DFT-LDA predicts that Ni5CuPtMn (Pmmm, no. 47) has a DOS within ~0.2 eV of EF of 1.414 states/eV per atom, an electron spin polarization in an energy window around EF of -24.11 % and a largest single-site spin moment (m_max) of 3.006 μB. DFT (PBEsol) gives TiSiC2 (P3m1, no. 156) a V/N of 11.6 Å³ per atom. DFT (PBEsol) predicts that corundum-type gallium oxide (+3% biaxial strain in the (0001) plane, other dimensions held) has a mean nearest-neighbour (NN) spacing of 1.976 Å, a min. Ga–1NN distance of 1.976 Å and a d_max from Ga to its first coordination shell of 2.118 Å. DFT (PBEsol) predicts that TiNiLi2S4 (P2/m, no. 10) (-2% uniaxial strain along [001]) has a d_max from Li to its first coordination shell of 2.976 Å and an average Poisson strain of 0.658 %.